DFT results

[r²SCAN] tetragonal Sc2MgFe (space group I4/mmm): bulk modulus = 61 GPa
[r²SCAN] orthorhombic Ga2Ge7 (space group Pmma): formation energy = 0.0 eV/atom
[G0W0 with spin-orbit coupling] monoclinic bismuth vanadate (space group C2/c): theoretical band gap = 3.2 eV
[r²SCAN] tetragonal TiMo2Si (space group P42/mmc), (102) face: work function = 4.3 eV
[PBEsol+DMFT at 600 K with a fixed double counting, paramagnetic] hexagonal ZrTiAs2 (space group P63mc): paramagnet's gap by DMFT = 0.0 eV, mass enhancement by DMFT = 1.16, electronic heat capacity coefficient γ by DMFT, per formula unit = 4.6 mJ/(mol K²), largest instantaneous local moment along one axis by DMFT = 1.62 μB, paramagnet's largest lasting local moment along one axis by DMFT = 0.17 μB
[PBEsol+DMFT at 600 K with a fixed double counting, paramagnetic] rhombohedral Co2NiCu5 (space group R-3m), double counting: fixed, bands: pbesol, kelvin: 600: electronic heat capacity coefficient γ by DMFT, per formula unit = 79.8 mJ/(mol K²), paramagnet's largest lasting local moment along one axis by DMFT = 0.98 μB
[r²SCAN] TiNbSn2 (space group Pm): net magnetic moment = 0.0 μB/atom
[GGA-PBEsol] Cr5Sn (space group P-3m1): shear modulus = 95 GPa, Young's modulus = 243 GPa
[r²SCAN with spin-orbit coupling in second variation] tetragonal nickel selenide (space group P4/nmm): orbital moment of the most magnetic atom in r2SCAN = 0.037 μB
[r²SCAN] Ga2C (space group P-1): volume = 15 Å³/atom
[r²SCAN] LiTi2WN5 (space group Cm), no spin: density = 6.28 g/cm³, cohesive energy = 5.91 eV/atom
[r²SCAN] monoclinic YMo2N5 (space group C2/c): formation energy = -0.8 eV/atom
[r²SCAN+rVV10] monoclinic Bi2NiSiS6 (space group P21/c): largest atomic moment = 1.39 μB, magnetisation = 0.00 T
[r²SCAN] Au4MoO4 (space group P2/c): formation energy = -0.9 eV/atom
[GGA-PBEsol] La3Re3O11 (space group Pn-3), along: 1 0 0: ideal tensile strength = 19.1 GPa, tensile strain at the peak stress = 10 %
[r²SCAN+rVV10] monoclinic ZnNiSb2S5 (space group P21/c): formation energy = -0.5 eV/atom